Simulation summary

Formula & Symmetry & Case & Theory & Remark & Result \\
\hline
FeMo3Al2 & P3m1 & - & r²SCAN & not the ground state & mean atomic volume 14.7 Å3/atom \\
BaCa2LaIr & P4/mmm & same cell size and shape as BaCa2LaNi & GGA-PBEsol & - & calculated band gap 0.00 eV \\
ordered Mg0.5Hg0.5S & I41/amd & - & r²SCAN & - & D_calc 6.085 g cm⁻³; average nearest-neighbor distance ⟨d_NN⟩ 2.630 Å; a 5.285 Å; c-axis lattice parameter 11.29 Å; average distance from the Hg site to its 6 nearest neighbors 2.775 Å \\
CsAcSe2 & P63/mmc & under biaxial strain of +1.6% in the (11-20) plane & GGA-PBEsol & - & mean atomic volume 38.0 Å3/atom \\
SnSe & I4/mmm & at a pressure of 2 GPa & optB88-vdW & - & electronic density of states near the Fermi level (within about 0.2 eV) 0.142 states/eV per atom \\
Y2Br4ICl & Cm & - & DD-r2SCANH & - & calculated band gap 6.07 eV \\
B3As2Sb & P3m1 & under biaxial strain of -1.5% in the (10-10) plane & B3PW91 & - & calculated E_g (direct) 2.660 eV \\
ordered CsBr0.75I0.25 & Cmmm & same cell size and shape as Fr4Br3I & GGA-PBEsol & without LO-TO splitting & highest phonon wavenumber at q = 0 (without LO–TO splitting) 72 cm^-1 \\